Mg17Co3O20 (I4/m) was studied in HSE06, where its magnetization M equals 0.00 μB/atom.